DFT results

Q: What does HISS give for a Co(Cu) center (4-fold site) in orthorhombic Ca2MgCu3As4 (C222) (1/9 substitution)?
A: The N(E) within ~0.4 eV of EF is 0.075 states/eV per atom, the spin polarisation in the vicinity of the Fermi level is -0.50 %, the net spin magnetic moment per cell is 1.986 μB and the maximum spin magnetic moment on a single atom is 1.899 μB.

Q: What does PBEsol+U give for rhombohedral VMo2CrO6 (R3) (remark: doubtful)?
A: The maximum spin magnetic moment on a single atom is 2.630 μB.

Task: estimate the HSE06 result for a Sb(Si) center in K2NiF4-type dicalcium silicate (1/5 substitution).
Answer: calculated largest gap near EF 3.410 eV, calculated occupied-unoccupied gap 1.097 eV, net spin magnetic moment per cell 1 μB and maximum spin magnetic moment on a single atom 0.398 μB

Task: estimate the PBEsol result for orthorhombic Ti5TaRu6 (Immm).
Answer: N(E) within ~0.4 eV of EF 0.451 states/eV per atom, modulus of rigidity (Hill average) 117.5 GPa, Young's modulus (Voigt–Reuss–Hill average) 303.5 GPa, Voigt-Reuss-Hill Poisson ratio ν_VRH 0.291, isotropic aggregate VP 6.350 km/s and vt (polycrystal) 3.447 km/s

Task: estimate the HSE06 result for a Ga(Si) center in orthorhombic BaAu2SiSe4 (I222) (1/4 substitution) (remark: doubtful: it includes the strain energy of another functional's geometry).
Answer: ΔE_sub 0.30 eV

Q: What does LDA give for an O(N) center (site 2 of 6) in trigonal ScGaAl4N6 (P3m1) (1/24 substitution) (remark: doubtful: the moment doesn't fit the electron count, so bands are partly filled on this k-mesh)?
A: The net spin magnetic moment per cell is 0.875 μB and the maximum spin magnetic moment on a single atom is 0.117 μB.

Task: estimate the r2SCAN result for trigonal TlMnVBr6 (P312) (remark: doubtful: the run may have ended in a false, metastable or unconverged electronic or spin state).
Answer: N(E) within ~0.4 eV of EF 0.432 states/eV per atom

Task: estimate the LDA result for RuRh2Pt6 (C2/m).
Answer: N(E) within ~0.2 eV of EF 1.619 states/eV per atom

Task: estimate the HSE06 result for La3CoGa3Ge2 (P31m).
Answer: N(E) within ~0.4 eV of EF 0.339 states/eV per atom, spin polarisation in the vicinity of the Fermi level 13.27 % and maximum spin magnetic moment on a single atom 1.660 μB

Q: What does PBEsol give for a (100) film of VCo4Ga3 (about 8 Å thick ({110} on the underlying cubic axes), with Ru for the outermost Co)?
A: The E_vac − EF is 4.83 eV.

Q: What does r2SCAN give for Mn substituting for Ru (site 3 of 4) in Ba2Ru7O18 (P-1) (1 in 7) (remark: doubtful)?
A: The ΔE_sub is -2.02 eV.

Q: What does vdW-DF-C09 give for trigonal Cr2PdTe6 (P-31m)?
A: The N(E) within ~0.2 eV of EF is 0.427 states/eV per atom, the spin polarisation in the vicinity of the Fermi level is 28.16 % and the maximum spin magnetic moment on a single atom is 2.772 μB.

Task: estimate the HISS result for the (010) surface of RbAu2PSe4 (I222) (12.0 Å film).
Answer: calculated energy band gap 2.97 eV

Task: estimate the LDA result for the tetragonal Fe4Co5(100) surface (I4/mmm) (8.4 Å thick layer) (remark: doubtful: it includes the strain energy of another functional's geometry).
Answer: surface energy per unit area 3.37 J m⁻²

Q: What does HSE06 give for a Br(Te) center (site 1 of 4) in monoclinic MgCd4SeTe4 (Cm) (1/12 substitution)?
A: The calculated largest gap near EF is 1.591 eV and the calculated occupied-unoccupied gap is 0.000 eV.

Q: What does HSE06 give for tetragonal WIr2Ga (P4/mmm) (remark: doubtful: it includes the strain energy of another functional's geometry)?
A: The formation energy is -0.49 eV atom⁻¹.

Task: estimate the PBEsol+DMFT result for the (110) surface of YMnAu4 (P4/mmm) (5.0 Å film).
Answer: largest persistent d-electron local moment in the paramagnet 4.032 μB and max. instantaneous d moment 4.092 μB

Task: estimate the PBEsol result for the rhombohedral Ta5Mo2(0001) surface (R-3m) (19.5 Å thick layer).
Answer: E_vac − EF 3.71 eV

Q: What does DD-RSH-CAM give for a Nb(Se) center in triclinic Na2H4NiSe2O10 (P-1) (1/4 substitution)?
A: The calculated largest gap near EF is 4.475 eV, the calculated occupied-unoccupied gap is 4.475 eV, the net spin magnetic moment per cell is 3 μB and the maximum spin magnetic moment on a single atom is 1.864 μB.

Q: What does HSE06 give for Al substituting for Ge in HfGeS (P4/nmm) (1 in 8)?
A: The calculated occupied-unoccupied gap is 0.000 eV.

Q: What does PET-OMat-S (machine-learned potential) give for an As(Sn) center in tetragonal SnTe3 (P4/mmm) (1/8 substitution)?
A: The ΔE_sub is 1.11 eV.

Q: What does r2SCAN give for a Mn(Ir) center in monoclinic Y2IrSi2 (C2/m) (1/6 substitution)?
A: The N(E) within ~0.4 eV of EF is 0.566 states/eV per atom.

Q: What does PBEsol give for a (001)-oriented slab of Sr2PdIn2 (around 11 Å in thickness, indices relative to the ordered structure's axes, outermost In exchanged for Al)?
A: The mean nearest-neighbour (NN) spacing is 2.818 Å, the geometric thickness (center to center of the outermost atoms) is 8.215 Å and the nearest-neighbour distance from a substitution site to the rest of the slab is 2.439 Å.

Q: What does HSE06 give for the (10-10) surface of SrPd2Ga (P63/mmc) (11.3 Å film)?
A: The E_vac − EF is 3.29 eV.